At the PBEsol ΔSCF on r2SCAN geometries level, a defect pair of an Al atom occupying a Sn lattice site and a vacancy on the O sublattice in rutile SnO2 (P42/mnm) (charge +1, atom: Sn with 5 O at 1.97 to 2.04 Å, 2.3 Å from the defect) (remark: such values missed their lab check, which had only other elements) shows a change in tin 3d binding energy from its perfect-crystal value of 0.82 eV.
According to ωB97M-V//r2SCAN+rVV10, the etch reaction HfF4(s) + Hacnac(g) → HfF3(acnac)(g) + HF(g) (acnac = 4-iminopent-2-en-2-olate) of solid HfF4 (C2/c) (remark: only r2SCAN+rVV10 has a lab check's verdict) has a ΔE_overall per atom removed of 2.47 eV.
According to ωB97X-D3(BJ), gaseous FCO⁻ (singlet, much stretched, anion of: fluoroformyl radical) has a harmonic frequency 1 of 3 (lowest to highest) of 201 cm⁻¹, a harmonic frequency 2 of 3 (lowest to highest) of 484 cm⁻¹ and a harmonic frequency 3 of 3 (lowest to highest) of 1973 cm⁻¹.
According to ωB97M-V//ωB97X-D3(BJ), NH2⁻ formation from gaseous GaCl(NH2)2 by electron-induced ion-pair dissociation, leaving GaCl(NH2)⁺ (remark: not checked against measurements) has a thermochemical threshold E_th(0 K) of 10.51 eV.
According to r2SCAN+rVV10, the reaction Ru(EtCp)2 → C14H17Ru* + H* (by C-H scission; Ru(EtCp)2 = bis(ethylcyclopentadienyl)ruthenium) at a full inhibitor layer of 3-hexyne (bound by hexyne → C6H9* + ½ H2; 3.3 per nm²) on bare molybdenum(110) (surface cell area 1.54 nm²) (remark: an unconfirmed saddle; the inhibitors move aside, over an unknown barrier) has a transition-state C–H distance (reacting atoms) of 1.54 Å, a transition-state H–Mo distance (reacting atoms) of 2.06 Å and a transition-state C–Mo distance (reacting atoms) of 2.49 Å.
At the PBE0-D3(BJ)//ωB97X-D3(BJ) level, the gas-phase dissociative ionization e⁻ + Ir(allyl)(CO)2 → Ir(allyl)(CO)⁺ + CO + 2 e⁻ (remark: not checked against measurements) shows a thermochemical threshold E_th(0 K) of 10.13 eV.
According to ωB97M-V//ωB97X-D3(BJ), gaseous CH3Si(O)(CH3)OSi(CH3)2OCH3 (remark: not checked against measurements) has an adiabatic ionisation energy to the rearranged cation of 4.80 eV.
According to r2SCAN + T-matrix, a C atom occupying a Zn lattice site in B4 ZnO (q = +2, C displaced from the lattice site after relaxation) (remark: not checked against measurements; the defect's scattering is probably a little low; a weak resonance can come from the cell's size; rough, as an atom is too loosely held to be harmonic) has a resonance frequency for phonon scattering of 1.3 THz.